{"compound": "monoclinic AlLi2S3SeY", "space_group": "Pm", "method": "PBEsol", "polycrystalline transverse sound velocity [km s⁻¹]": 3.158, "Debye temperature from elastic constants [K]": 394.8}
{"compound": "HfTaW2Mo4", "space_group": "P4/mmm", "method": "LDA", "remark": "doubtful: it includes the strain energy of another functional's geometry", "formation energy [eV per atom]": -0.11}